{"formula": "monoclinic Li₄TaO₄F", "sg": "C2/m", "xc": "r2SCAN", "E_form [eV per atom]": -2.7}
{"formula": "monoclinic Cs₂K₄Fe₂O₅", "sg": "C2/m", "xc": "PBE", "E_form [eV per atom]": -1.2}
{"formula": "monoclinic SrBiF₇", "sg": "P2₁", "xc": "r2SCAN", "E_form [eV per atom]": -2.8}
{"formula": "RaFeO3", "sg": "P-3m1", "xc": "r2SCAN+U", "E_form [eV per atom]": -2.1}
{"formula": "monoclinic NiPdO(PO₄)", "sg": "C2/c", "xc": "r2SCAN+U", "E_form [eV per atom]": -1.6}
{"formula": "monoclinic Ta₃V₂Ru₅", "sg": "P2/m", "xc": "PBE", "E_form [eV per atom]": -0.3}
{"formula": "Ba6Ni2O9", "sg": "R-3", "xc": "r2SCAN+U", "E_form [eV per atom]": -2.3}
{"formula": "KNb3O8", "sg": "P21/m", "xc": "r2SCAN+rVV10", "E_form [eV per atom]": -2.9}
{"formula": "orthorhombic In₂SiSe₄", "sg": "I222", "xc": "r2SCAN+rVV10", "E_form [eV per atom]": -0.5}
{"formula": "monoclinic Li₄CdSn₂S₇", "sg": "Cc", "xc": "r2SCAN", "E_form [eV per atom]": -1.0}
{"formula": "Sr2LaBi2F13", "sg": "Cm", "case": "no spin", "xc": "PBE", "E_form [eV per atom]": -3.3}
{"formula": "CsSn2BrCl4", "sg": "I4/mcm", "xc": "r2SCAN+rVV10", "E_form [eV per atom]": -1.5}
{"formula": "monoclinic Co₂P₄O₁₃", "sg": "P2₁/m", "xc": "r2SCAN+U", "E_form [eV per atom]": -2.0}
{"formula": "monoclinic Sr₂VN₃", "sg": "C2/c", "xc": "r2SCAN", "E_form [eV per atom]": -1.4}
{"formula": "monoclinic Mn₂As₂O₇", "sg": "C2", "xc": "PBE", "E_form [eV per atom]": -1.3}
{"formula": "trigonal LiSiON", "sg": "P3m1", "xc": "r2SCAN", "E_form [eV per atom]": -1.9}
{"formula": "cubic KCl₃", "sg": "Pm3̄n", "xc": "r2SCAN", "E_form [eV per atom]": -0.9}
{"formula": "BaPaUO6", "sg": "P4/nmm", "xc": "r2SCAN", "E_form [eV per atom]": -3.6}
{"formula": "Fe3PtH", "sg": "Pm-3m", "xc": "r2SCAN", "E_form [eV per atom]": -0.1}
{"formula": "hexagonal GdHTe", "sg": "P6₃/mmc", "xc": "r2SCAN", "E_form [eV per atom]": -1.3}
{"formula": "K2NbI4F2", "sg": "I4/mmm", "xc": "r2SCAN+rVV10", "E_form [eV per atom]": -1.8}
{"formula": "LuOBr", "sg": "Pmmn", "xc": "r2SCAN+D4", "E_form [eV per atom]": -3.1}
{"formula": "hexagonal ordered Sr₀.₅Ca₀.₅GaAl", "sg": "P6̄m2", "xc": "r2SCAN", "E_form [eV per atom]": -0.4}
{"formula": "orthorhombic TiV₂RuP₄", "sg": "P2₁2₁2", "xc": "r2SCAN", "E_form [eV per atom]": -0.9}